{"compound": "GaScGe", "space_group": "Cmmm", "method": "r2SCAN", "optical absorption per unit volume of a small spherical particle in water between 400 and 700 nm [μm²/μm³]": 12, "optical absorption per unit volume of a small spherical particle in water between 700 and 1350 nm [μm²/μm³]": 4.1}
{"compound": "Pd8GaBi2", "space_group": "C2/m", "method": "r2SCAN", "electronic density of states N(E_F) with SO coupling [per eV per atom]": 0.37}
{"compound": "LaCo2Sn2", "space_group": "P4/nmm", "method": "r2SCAN", "average volume of lanthanum atoms by Bader partitioning [Å^3]": 23.0, "average volume of cobalt atoms by Bader partitioning [Å^3]": 16.9, "average volume of tin atoms by Bader partitioning [Å^3]": 24.7}
{"compound": "Sr2GeSbAs", "space_group": "P2_1/m", "method": "r²SCAN+rVV10", "optical absorption per unit volume of a small spherical particle in water between 400 and 700 nm [μm²/μm³]": 8.7, "optical absorption per unit volume of a small spherical particle in water between 700 and 1350 nm [μm²/μm³]": 3.7}
{"compound": "PrNdH2I4", "space_group": "P-6m2", "method": "r²SCAN+rVV10", "effective mass of electrons in the (001) plane [mₑ]": 1.4, "electron effective mass along c [mₑ]": 0.57}
{"compound": "OsTh2I2", "space_group": "R-3m", "method": "r²SCAN+rVV10", "average volume per atom [A^3/atom]": 33.3}
{"compound": "AlCr4C2P", "space_group": "P-6m2", "method": "r2SCAN", "shear modulus [GPa]": 112, "Young's modulus [GPa]": 268, "Poisson's ratio ν": 0.19, "calculated density [g cm⁻³]": 5.40, "bulk modulus of elasticity [GPa]": 145, "universal elastic anisotropy (A_U)": 0.08}
{"compound": "SrMn5Cl12", "space_group": "C2/m", "method": "r²SCAN+U+rVV10", "energy above the ground-state hull [meV/atom]": 36, "calculated density [g cm⁻³]": 3.02}
{"compound": "Mg2Ag5In5", "space_group": "Pmmm", "method": "r2SCAN", "distance between the nearest silver and indium atoms [Å]": 2.71, "distance between the nearest magnesium and silver atoms [Å]": 2.93}
{"compound": "PbSrBa2Se4", "space_group": "P2/m", "method": "r²SCAN+rVV10", "formation energy from the elements [eV atom⁻¹]": -1.95}
{"compound": "NbLi6CsO6", "space_group": "R-3m", "method": "r2SCAN", "density of states effective mass for electrons [mₑ]": 5.5, "effective density of states for electrons at room temperature [per cm³]": 3.3e+20, "energy distance from the lowest conduction band to the next [eV]": 0.14, "hole effective mass [mₑ]": 2.1, "hole DOS effective mass [mₑ]": 2.2, "300 K effective density of valence-band states N_V [per cm³]": 8e+19}
{"compound": "Al2ZrSc", "space_group": "Pmmm", "method": "r2SCAN", "optical dielectric constant (real part, 633 nm)": 1.2, "imaginary permittivity ε″ at 633 nm": 19}
{"compound": "TlMoH2Cl8", "space_group": "P-1", "method": "HSE06", "calculated energy band gap [eV]": 1.22}
{"compound": "SbSCl", "space_group": "Pnma", "method": "r²SCAN+rVV10", "density of states effective mass for electrons [mₑ]": 1.3, "effective density of states for electrons at room temperature [per cm³]": 3.8e+19, "energy distance from the lowest conduction band to the next [eV]": 0.18, "hole effective mass [mₑ]": 0.83, "hole DOS effective mass [mₑ]": 1.3, "300 K effective density of valence-band states N_V [per cm³]": 3.7e+19}
{"compound": "WBaS4", "space_group": "P2_1/c", "method": "r²SCAN+rVV10", "average partial charge on barium by Bader partitioning [e]": 1.55, "average partial charge on tungsten by Bader partitioning [e]": 1.85, "average partial charge on sulfur by Bader partitioning [e]": -0.85}
{"compound": "TlNaGeO4", "space_group": "Pnma", "method": "r2SCAN", "electron occupation of the 4p subshell per germanium atom": 1.0, "germanium 4p band centre (filled states only, valence band top at zero) [eV]": -3.29, "electron occupation of the 2p subshell per oxygen atom": 5.0, "oxygen 2p band centre (filled states only, valence band top at zero) [eV]": -1.86}